rocksalt MgO/BeO (001) superlattice, alternating layers 7 and 1 cation planes thick, mechanically free by LDA (remark: not checked against measurements) -> ΔE vs. 0.875 rocksalt MgO + 0.125 wurtzite BeO 150.4 meV per formula unit
Be-substituted rocksalt MgO (2 Be_Mg per 16-f.u. cell), a single unstressed quasi-random cell by LDA (remark: not checked against measurements) -> ΔE vs. 0.875 rocksalt MgO + 0.125 wurtzite BeO 183.7 meV per formula unit